Crystal & System & Theory & Remark & Shortest bond length O-Si (to the surface) [Å] & Longest bond length O-Si (to the surface) [Å] & Height above the adsorbate-free surface's top heavy atom [Å] \\
\hline
Si₀.₅Ge₀.₅(100)-(2×1) with the dangling bond of every dimer atom saturated by one Cl & O atom (bonded to 2 Si of the surface; one of 2 alike) of reacted O2 (split into 2 × O (on Si)), adsorption density 0.82 nm⁻² & r2SCAN+rVV10 & one random arrangement of the alloy; other products may be lower & 1.61 & 1.65 & -1.8 \\